DFT results

## slab model of the orthorhombic Pca21 ZrO2 (001) surface (free-standing, 6 cation layers), Ps along c, 1×2 surface mesh, O²⁻ added to and removed from the positive and negative faces respectively, 1 each per 53 Å² cell
r2SCAN+rVV10 results
remark: not checked against measurements
⟨M–O⟩ bond length of 2-coordinated O at the positive polar (P⁺) termination: 1.99 Å
mean Bader charge qB of μ_2-O at the surface on the positive side of the polarization: -1.27 e
⟨M–O⟩ bond length of 4-coordinated O at the positive polar (P⁺) termination: 2.25 Å
mean Bader charge qB of μ_4-O at the surface on the positive side of the polarization: -1.38 e

## slab model of the orthorhombic Pca21 HfO2 (111) surface (free-standing, 5 cation layers), polar c axis, bare surfaces
r2SCAN+rVV10 results
remark: not checked against measurements
mean cation–O bond length for 2-coordinate O on the negatively polarized surface: 1.98 Å
average net Bader charge of O with 2 cation neighbors at the P− surface: -1.25 e
mean cation–O bond length for 3-coordinate O on the negatively polarized surface: 2.13 Å
average net Bader charge of O with 3 cation neighbors at the P− surface: -1.33 e
mean cation–O bond length for 4-coordinate O on the negatively polarized surface: 2.19 Å
average net Bader charge of O with 4 cation neighbors at the P− surface: -1.33 e